DFT results

When BaSiClF$_5$ (I4mm, no. 107) is calculated with DFT-PBEsol (remark: doubtful: the cell and its end members may not have kept one structure), the energy of mixing from BaSiF6 and BaSiCl6 in the Fm-3m structure is -7.857 meV/atom. When BaSiCl$_4$F$_2$ (I4/mmm, no. 139) is calculated with DFT-PBEsol (remark: doubtful: the cell and its end members may not have kept one structure), the energy of mixing from BaSiF6 and BaSiCl6 in the Fm-3m structure is -7.831 meV/atom.